Computed values

| crystal | symmetry | case | method | density of states within about 0.4 eV of the Fermi level [states/eV per atom] |
|---|---|---|---|---|
| Hf6NO | #163 | P_N, substituted fraction x = 1/4 | GGA-PBEsol | 0.571 |